Task: estimate the SevenNet-0+D3(BJ) (machine-learned potential) result for PtHfS4 (space group P2/m) (-3.6% (100) biaxial strain, out-of-plane dimension fixed).
Answer: lowest optical phonon at the zone centre (negative if imaginary) 49.47 cm⁻¹

Task: estimate the PET-OMAD-S (machine-learned potential) result for Al3PAsSb (space group P3m1) (+1.5% shear strain between [0001] and [11-20]).
Answer: lowest optical phonon at the zone centre (negative if imaginary) 52.02 cm⁻¹

Task: estimate the SevenNet-0 (machine-learned potential) result for FeMgCaH6 (space group F-43m).
Answer: lowest optical phonon at the zone centre (negative if imaginary) -344.9 cm⁻¹

Task: estimate the GGA-PBEsol result for NiPtCo2 (space group P4/mmm).
Answer: lowest optical phonon at the zone centre (negative if imaginary) 139.5 cm⁻¹

Q: What does GGA-PBE give for AgIn (space group P-6m2) (+1.5% uniaxial strain along [11-20])?
A: The lowest optical phonon at the zone centre (negative if imaginary) is 64.82 cm⁻¹.

Task: estimate the GGA-PBE result for PbSrHfSnO6 (space group Pmmm) (at 9 GPa).
Answer: lowest optical phonon at the zone centre (negative if imaginary) -165.2 cm⁻¹

Q: What does PET-OMat-S (machine-learned potential) give for HgZnSeTe (space group R3m) (at the lattice parameters of CdHgSeTe)?
A: The lowest optical phonon at the zone centre (negative if imaginary) is 35.30 cm⁻¹.

Q: What does PET-OMat-S (machine-learned potential) give for VSrSb2 (space group I4/mmm) (remark: not the ground state)?
A: The lowest optical phonon at the zone centre (negative if imaginary) is -47.34 cm⁻¹.

Task: estimate the r²SCAN result for TiAl3 (titanium trialuminide) (space group P4/mmm).
Answer: lowest optical phonon at the zone centre (negative if imaginary) 121.4 cm⁻¹

Task: estimate the r²SCAN result for Al2CO (aluminum monoxycarbide) (space group P-6m2) (under an applied pressure of 9 GPa).
Answer: lowest optical phonon at the zone centre (negative if imaginary) 339.2 cm⁻¹

Task: estimate the GGA-PBE result for SnPtTi (space group F-43m) (at the lattice parameters of TiPtGe).
Answer: lowest optical phonon at the zone centre (negative if imaginary) 218.0 cm⁻¹, mean electronic relative permittivity 18.69, long-wavelength refractive index (mean over directions) 4.323 and birefringence (extraordinary less ordinary index) 0.000

Q: What does GGA-PBEsol give for LaLuF6 (space group P2/m)?
A: The lowest optical phonon at the zone centre (negative if imaginary) is -59.77 cm⁻¹, the mean electronic relative permittivity is 2.487 and the long-wavelength refractive index (mean over directions) is 1.577.

Q: What does r²SCAN give for Ni3Zr3Sb4 (space group I-43d) (under an applied pressure of 5 GPa)?
A: The lowest optical phonon at the zone centre (negative if imaginary) is 96.84 cm⁻¹.

Q: What does GGA-PBEsol give for Al4PAs2Sb (space group Pm) (under biaxial strain of -2.25% in the (010) plane)?
A: The lowest optical phonon at the zone centre (negative if imaginary) is 44.31 cm⁻¹.

Task: estimate the GGA-PBEsol result for PbZrBa2O6 (space group I4/m) (under biaxial strain of -0.8% in the (001) plane).
Answer: lowest optical phonon at the zone centre (negative if imaginary) 51.79 cm⁻¹, mean electronic relative permittivity 5.270, long-wavelength refractive index (mean over directions) 2.296 and birefringence (extraordinary less ordinary index) 0.025

Task: estimate the PET-OMAD-S (machine-learned potential) result for GeSi3 (space group P2/m) (-0.5% uniaxial strain parallel to [100]).
Answer: lowest optical phonon at the zone centre (negative if imaginary) 66.97 cm⁻¹